r²SCAN molecular dynamics gives a lattice Si atom given an initial recoil energy in cubic Si [Fd-3m, No. 227] (individual trajectory, 144-atom cell, T = 0 K, struck atom bound to 4 Si atoms and given 17.2 eV of kinetic energy, directed about 3° from [210] and 38° from the direction of a bonding partner, Si atom 3.6 Å forward along the recoil axis at a lateral offset of 1.4 Å) a displacement of the primary knock-on atom from its lattice site at 37.73 fs of 2.78 Å, a displacement of the primary knock-on atom from its lattice site at 56.33 fs of 2.82 Å and a displacement of the primary knock-on atom from its lattice site at 85.44 fs of 2.73 Å.